Simulation summary

* α-Al2O3, complex of N substituting for O and Zn substituting for Al, charge +1, spin 1/2, about C1 symmetry, nucleus: O with 3 Al at 1.83 to 1.94 Å and 1 Zn at 2.01 Å, 2.99 Å from the atom with the most spin: r2SCAN on HSE06 geometries (remark: this charge is never the stable one; in a test radical the isotropic part was over 25% off the all-electron value) isotropic ¹⁷O hyperfine coupling a -10.2 MHz, axial ¹⁷O hyperfine coupling b (A∥ = a + 2b) -5.36 MHz
* monoclinic HfO2 [P2_1/c], complex of C substituting for O and interstitial Li, charge 0, spin 1/2, on the O site with 4 Hf at a mean 2.20 Å, about C1 symmetry, nucleus: O with 4 Hf at 2.16 to 2.28 Å, 2.64 Å from the atom with the most spin: PBEsol on HSE06 geometries isotropic ¹⁷O hyperfine coupling a -8.73 MHz, axial ¹⁷O hyperfine coupling b (A∥ = a + 2b) -5.90 MHz, net spin on the atom (in its Voronoi cell) 0.036 electrons
* monoclinic O2Zr [P2_1/c], complex of Nb substituting for Zr and an O monovacancy, charge +2, spin 1/2, on the O site with 3 Zr at a mean 2.09 Å, about C1 symmetry, nucleus: O with 1 Nb at 2.00 Å and 3 Zr at 2.19 to 2.32 Å, 2.0 Å from the atom with the most spin: HSE06 isotropic ¹⁷O hyperfine coupling a -5.06 MHz, axial ¹⁷O hyperfine coupling b (A∥ = a + 2b) -4.75 MHz, quadrupole coupling eQVzz/h of ¹⁷O 1.41 MHz, field-gradient asymmetry η 0.74, net spin on the atom (in its Voronoi cell) 0.029 electrons, net s spin on the atom (in its PAW sphere) 0.001 electrons